formula; functional; remark; result
CaF2-type NiSi₂ (110)/cubic RbI (110), coincidence cell 3; r2SCAN+rVV10 with HSE06 band edges; this method failed a lab check: a barrier's change between two metals on one substrate; "electron barrier 1.86 eV; hole barrier 2.75 eV"
amorphous Zr0.6Sc0.4O1.8 on 4H-SiC; r2SCAN with hybrid band edges; "a learned potential made the glass; this method failed a lab check: barrier for electrons"; electron barrier 0.436 eV
cubic BP (110) with an orthorhombic KAs (001) overlayer; r2SCAN+rVV10; -; "work of separation 0.482 J/m²; shortest distance across 3.09 Å; interface dipole -2.83 eV"
monoclinic ZnV₂O₆ (10-1) grown on hexagonal MoTe₂ (0001), coincidence cell 2; r2SCAN+rVV10 with HSE06 band edges; -; "valence offset (film less substrate) -2.78 eV; conduction offset (film less substrate) -0.410 eV"